Compound  Space group  Case  Method  Remark  Cu 2p XPS chemical shift vs. Cu on the Al site (q = -2) [eV]
α-Al2O3  R-3c  Ga on Al's site next to interstitial Cu, charge +1, atom: Cu with 6 O at 2.05 to 2.07 Å and 2 Al at 2.18 to 2.20 Å, part of the defect  PBEsol ΔSCF on r2SCAN geometries  such values missed their lab check, which had only other elements  2.65